PBE gives a film, in (101) orientation, of Hg (mercury) (around 12 angstroms thick, outermost mercury swapped out for zinc) a vacuum work function of 3.3 eV.